First-principles data

Calculations on an F atom (in C4F5; bonded to C; F-C 1.30 Å) of reacted hexafluorobutadiene (split into F (on Ir) and C4F5 (on Ir and O)) on Ir(111) with a quarter monolayer of O adsorbed at fcc hollows in a (2×2) pattern (0.98 nm⁻² coverage) with r2SCAN ΔSCF on r2SCAN+rVV10 geometries (remark: not checked against measurements; other products may be lower) yield a ΔE_B(F 1s) + Φ(adsorbate-free surface), relative to gaseous C4F6 F bonded to C at 1.31 Å of -2.42 eV, an initial-state part of the F 1s shift (relative to F bonded to C in gaseous C4F6, F-C 1.31 Å, after adding the adsorbate-free surface's work function) of -0.02 eV and a final-state (screening) part of the F 1s shift (relative to F bonded to C in gaseous C4F6, F-C 1.31 Å, after adding the adsorbate-free surface's work function) of -2.40 eV.
With r²SCAN, we obtain for an In atom (bonded to 4 O at 2.05 to 2.10 Å) in amorphous InGaZnO_x (In/Ga/Zn molar ratio 3/1/1) (quenched sample no. 5, free of defects) (remark: such values missed their lab check, which had only other elements; a learned potential made the glass) a ¹¹⁵In NQCC (C_Q) of 228 MHz and an asymmetry η_Q of the quadrupole coupling tensor of 0.52.